MACE-MPA-0 (machine-learned potential) run on ordered Al₀.₇₅In₀.₂₅P₀.₂₅As₀.₅Sb₀.₂₅ (space group Pmm2) finished: cell volume per atom = 25.5 A^3/atom
PET-OMat-S (machine-learned potential) run on ordered Sn₀.₂₅Ge₀.₁₂₅Si₀.₆₂₅ (space group Amm2) finished: cell volume per atom = 24.3 A^3/atom
DFT-LDA run on ordered Sr₀.₁₂₅Ca₀.₈₇₅ (space group P6̄m2) finished: cell volume per atom = 38.7 A^3/atom
PET-OMat-S (machine-learned potential) run on ordered Mg₀.₅Cd₀.₅Te (space group R3m) finished: cell volume per atom = 35.4 A^3/atom
DFT (PBEsol) run on NiFe₄ (space group Fmmm) finished: cell volume per atom = 10.8 A^3/atom
PET-MAD-S 1.6 (machine-learned potential) run on Ga₂AlB₃N₆ (space group Cm) finished: cell volume per atom = 8.4 A^3/atom
DFT (PBE) run on Cd₂AsCl (space group P3m1) finished: cell volume per atom = 30.8 A^3/atom
DFT (PBE) run on ordered Cd₀.₅Zn₀.₅Te₀.₂₅Se₀.₇₅ (space group Fmm2) finished: cell volume per atom = 28.0 A^3/atom